Q: What does TPSS give for ordered Sn0.4Ge0.2Si0.4 (space group R-3m)?
A: The density of electronic states g(E) within roughly 0.2 eV on either side of the Fermi level is 0.110 states/eV per atom.

Task: estimate the r²SCAN result for Au3In (space group Pmmn) (at p = 3 GPa).
Answer: density of electronic states g(E) within roughly 0.2 eV on either side of the Fermi level 0.286 states/eV per atom

Q: What does GGA-PBEsol give for TiNbV2N4 (space group P3m1)?
A: The density of electronic states g(E) within roughly 0.2 eV on either side of the Fermi level is 0.461 states/eV per atom, the VRH shear modulus G is 79.87 GPa, the E_Hill is 217.8 GPa, the c11 is 349.8 GPa, the c12 is 290.2 GPa and the c13 is 123.2 GPa.

Q: What does OFR2 give for TaW5Rh2 (space group P-4m2)?
A: The density of electronic states g(E) within roughly 0.2 eV on either side of the Fermi level is 1.083 states/eV per atom.